Calculated properties

* NiMg2Tl3F9 (P-3m1): r2SCAN+U number of electrons in occupied 2p states per F atom 5.7, occupied F 2p band centre relative to the VBM -3.37 eV